[GGA-PBE] Sn2Mg (Immm): shear modulus = 11 GPa, Young's modulus = 30 GPa